compound, symmetry, functional, calculated min. direct gap [eV]
Cs2CdTiSe4, "Imm2, #44", HSE06, 2.98